- lenaite (FeAgS2), neutral S antisite on the Ag site, 40-atom cell: PBE0 computed gap between filled and empty levels 1.337 eV, net spin moment of the cell 1 μB, largest spin moment on one atom 3.758 μB
- cinnabar-type CdTe, substitutional Ru on the Cd site, 1 in 12: TASK computed gap between filled and empty levels 0.089 eV
- hexagonal GeSb4Te7 (P-3m1), Co substituting for Ge, 1 in 4: rVV10 (remark: doubtful: the moment doesn't fit the electron count, so bands are partly filled on this k-mesh) computed gap between filled and empty levels 0.000 eV
- CrLaP2O8 (P-3), neutral P vacancy, 36-atom cell: PBE0 computed gap between filled and empty levels 1.441 eV, net spin moment of the cell 4 μB, largest spin moment on one atom 1.391 μB
- Ga2PSb (P1), neutral Sb vacancy (site 2 of 3), 24-atom cell: OFR2 computed gap between filled and empty levels 0.000 eV
- AlGa3N2P2 (Amm2), substitutional Hg on the Al site, 1 in 4: PBEsol computed gap between filled and empty levels 0.000 eV
- Ga4PAs2Sb (Amm2), neutral As antisite on the P site, 32-atom cell: AM05 (remark: doubtful: the k-points may have missed a band edge, or a crossing of bands) computed gap between filled and empty levels 0.047 eV
- GeSiN2O (Pc), substitutional Cl on the O site (next to 1 Ge and 1 Si), 1 in 8: DD-r2SCANH computed gap between filled and empty levels 2.842 eV, net spin moment of the cell 1 μB, largest spin moment on one atom 0.371 μB
- ferroelectric NbLiO3, substitutional Pd on the Li site, 1 in 14: sX-LDA computed gap between filled and empty levels 2.112 eV, net spin moment of the cell 1 μB, largest spin moment on one atom 0.859 μB
- AlB2N3 (Pm), neutral Al vacancy (site 2 of 2), 48-atom cell: HSE06 computed gap between filled and empty levels 2.018 eV, net spin moment of the cell 1 μB, largest spin moment on one atom 0.296 μB
- Al6Ga2As5Sb3 (Cm), neutral As antisite on the Ga site (next to 2 As and 2 Sb), 32-atom cell: HSEsol computed gap between filled and empty levels 0.208 eV, net spin moment of the cell 0.001 μB, largest spin moment on one atom 0.000 μB
- Fr3Cu3As2 (francium copper arsenide) (R-3m), substitutional Sn on the As site, 1 in 8: DD-r2SCANH computed gap between filled and empty levels 1.015 eV, net spin moment of the cell 1 μB, largest spin moment on one atom 0.233 μB
- Sr3As2 (strontium arsenide) (C2/m): PBEsol computed gap between filled and empty levels 0.017 eV
- HfTi2Te6 (hafnium titanium telluride), 2D slab: HSEsol computed gap between filled and empty levels 0.000 eV
- α-FeSO4 (Cmcm), neutral O vacancy (2-fold site), 36-atom cell: HSE06 computed gap between filled and empty levels 3.459 eV, net spin moment of the cell 24 μB, largest spin moment on one atom 3.597 μB
- Hg4Cd2STe5 (P3m1), neutral Te vacancy (site 1 of 5), 36-atom cell: TM computed gap between filled and empty levels 0.000 eV
- NaSnGaF6 (P312), neutral F interstitial, 27-atom cell: DD-RSH-CAM computed gap between filled and empty levels 4.178 eV, net spin moment of the cell 1 μB, largest spin moment on one atom 0.244 μB
- Hg2Zn3Se5 (mercury zinc selenide) (Cm): PBEsol computed gap between filled and empty levels 0.122 eV
- CaPdF4 (calcium palladium fluoride) (I4/mcm), substitutional Sc on the Ca site, 1 in 4: r2SCAN0 computed gap between filled and empty levels 0.000 eV, net spin moment of the cell 1 μB, largest spin moment on one atom 0.432 μB
- SrCaAgBi (F-43m), Se substituting for Bi, 1 in 8: optPBE-vdW computed gap between filled and empty levels 0.000 eV
- ScAsO3 (R3m), Ge substituting for As, 1 in 7: DSH computed gap between filled and empty levels 3.534 eV, net spin moment of the cell 1 μB, largest spin moment on one atom 0.370 μB
- In2Al5As7 (indium aluminum arsenide) (R3m), substitutional Pb on the In site (site 1 of 2), 1 in 6: r2SCAN+rVV10 computed gap between filled and empty levels 0.000 eV
- SiGe (P-6m2), neutral Ge vacancy (site 1 of 3), 36-atom cell: PBEsol (remark: doubtful: the moment doesn't fit the electron count, so bands are partly filled on this k-mesh) computed gap between filled and empty levels 0.000 eV
- beta-GaSe, substitutional Ti on the Ga site, 1 in 16: DD-PBE0 computed gap between filled and empty levels 0.000 eV, net spin moment of the cell 1 μB, largest spin moment on one atom 0.800 μB